Computed values

When Va_{Fr}^{0} in AgFrS (#63) (24-atom cell) is calculated with r²SCAN (remark: doubtful: the moment doesn't fit the electron count, so bands are partly filled on this k-mesh), the total magnetization of the cell is 0.777 Bohr magnetons and the maximum spin magnetic moment on a single atom is 0.062 Bohr magnetons.
We ran LDA on Ca2SrTe3(001) (#71) (6.8 Å film) and found that its VBM depth below vacuum is 4.18 eV.
We ran PBEsol on Ag_{Au} in AuS2ScSeSn (#63) (1 in 6) and found that its substitution energy E_sub is 0.00 eV.
We ran HSE06+D3 on TiS2 (P63mc) and found that its calculated bandgap is 0.67 eV. Experiment gives TiS2 (P-3m1) a band gap of 0.2 eV (approximate, degenerate semiconductor).